Q: What does harmonic transition-state theory on r²SCAN+rVV10//rev-vdW-DF2 give for the reaction NH3* → NH2* + H* on Rh(111) precovered with 2.5 Me-amd per nm² (1.57 nm² cell, Me-amd: N,N'-dimethylacetamidinate) (remark: the same calculation in rev-vdW-DF2 missed its lab check on clean surfaces' barriers; the slab's lower magnetic state isn't used)?
A: The log10 of the forward rate constant in s⁻¹ at 200 °C is 2.1, the log10 of the forward rate constant in s⁻¹ at 300 °C is 4.1, the log10 of the forward rate constant in s⁻¹ at 400 °C is 5.6, the log10 of the backward rate constant in site⁻¹ s⁻¹ at 300 °C and unit coverages is 2.4 and the log10 of the reactive uptake coefficient at 300 °C, excluding site blocking by the layer is -4.1.

Q: What does harmonic transition-state theory on RPBE//rev-vdW-DF2 give for the decomposition of SiH3N(CH3)2* to SiH2N(CH3)2* + H* over silicon-terminated CoSi2(111) with preadsorbed cobalt (5.4 atoms/nm²) (1.12 nm² cell) (remark: an adsorbed state may be short-lived; it may split as it lands; no saddle was found on the path; may be too fast, as any rise to the separated fragments isn't counted)?
A: The log10 of the forward rate constant in s⁻¹ at 200 °C is 13.0, the log10 of the forward rate constant in s⁻¹ at 300 °C is 13.1 and the log10 of the forward rate constant in s⁻¹ at 400 °C is 13.1.

Task: estimate the harmonic transition-state theory on RPBE//rev-vdW-DF2 result for the reaction Hf(NH2)CpCl2* → Hf(NH2)Cl2* + (Cp)* on Hf/N-terminated HfN(100) (remark: close to its periodic image, so may depend on the cell's size).
Answer: log10 of the forward rate constant in s⁻¹ at 200 °C 3.4, log10 of the forward rate constant in s⁻¹ at 300 °C 5.2, log10 of the forward rate constant in s⁻¹ at 400 °C 6.6 and log10 of the backward rate constant in site⁻¹ s⁻¹ at 300 °C and unit coverages 8.4

Task: estimate the harmonic transition-state theory on r²SCAN+rVV10//rev-vdW-DF2 result for the reaction Ru(acac)2(CO)2* + O* → Ru(CH3C(O)CHC(CH2)O)(acac)(CO)2* + OH* on Ru(0001) precovered with 7.5 O per nm² (1.59 nm² cell, acac: acetylacetonate) (remark: the same calculation in rev-vdW-DF2 missed its lab check on clean surfaces' barriers; may be too fast, as any rise to the separated fragments isn't counted).
Answer: log10 of the forward rate coefficient in s⁻¹ per surface site at 200 °C, for unit coverages of the reactants 3.1, log10 of the forward rate coefficient in s⁻¹ per surface site at 300 °C, for unit coverages of the reactants 4.8 and log10 of the forward rate coefficient in s⁻¹ per surface site at 400 °C, for unit coverages of the reactants 6.0

Task: estimate the harmonic transition-state theory on r²SCAN+rVV10//rev-vdW-DF2 result for the reaction Ni(dmap)2* → Ni(dmap)* + dmap* on Ni/Si-terminated NiSi(111) precovered with 7.8 Ni per nm² (1.54 nm² cell, dmap: 1-dimethylamino-2-propoxide) (remark: the same calculation in rev-vdW-DF2 missed its lab check on clean surfaces' barriers; the barrier may be too high, as the path starts above the reactants' lowest state; DFT didn't follow the whole path; may be too fast, as any rise to the separated fragments isn't counted).
Answer: log10 of the forward rate constant in s⁻¹ at 200 °C 10.1, log10 of the forward rate constant in s⁻¹ at 300 °C 10.6, log10 of the forward rate constant in s⁻¹ at 400 °C 10.9 and log10 of the reactive sticking probability at 300 °C 0.0

Q: What does harmonic transition-state theory on r²SCAN+rVV10//rev-vdW-DF2 give for the reaction HfCp2Cl2* + Si* → HfCp2Cl* + SiCl* on Si-terminated HfSi(210) (axes b < c < a) (remark: the same calculation in rev-vdW-DF2 missed its lab check on barriers; only an estimate, as no saddle converged)?
A: The log10 of the forward rate coefficient in s⁻¹ per surface site at 200 °C, for unit coverages of the reactants is 4.1, the log10 of the forward rate coefficient in s⁻¹ per surface site at 300 °C, for unit coverages of the reactants is 5.5, the log10 of the forward rate coefficient in s⁻¹ per surface site at 400 °C, for unit coverages of the reactants is 6.5 and the log10 of the backward rate constant in site⁻¹ s⁻¹ at 300 °C and unit coverages is 11.2.

Q: What does harmonic transition-state theory on rev-vdW-DF2 give for Ir(CH2CHCH2)3* → Ir(CH2CHCH2)2* + CH2CHCH2* on Ir(111) precovered with 7.4 O atoms/nm² (1.61 nm² cell) (remark: this method missed its lab check on clean surfaces' barriers; may be too fast, as any rise to the separated fragments isn't counted)?
A: The log10 of the forward rate constant in s⁻¹ at 200 °C is 9.4, the log10 of the forward rate constant in s⁻¹ at 300 °C is 9.9 and the log10 of the forward rate constant in s⁻¹ at 400 °C is 10.3.

Task: estimate the harmonic transition-state theory on optB88-vdW//rev-vdW-DF2 result for the reaction Mo(acac)3* → Mo(acac)2* + acac* on Mo(110) precovered with 9.1 O per nm² (1.75 nm² cell, acac: acetylacetonate) (remark: the same calculation in rev-vdW-DF2 missed its lab check on clean surfaces' barriers; a lower path may have been missed; may be too fast, as any rise to the separated fragments isn't counted).
Answer: log10 of the forward rate constant in s⁻¹ at 200 °C 10.9, log10 of the forward rate constant in s⁻¹ at 300 °C 11.3, log10 of the forward rate constant in s⁻¹ at 400 °C 11.5 and log10 of the reactive uptake coefficient at 300 °C, excluding site blocking by the layer 0.0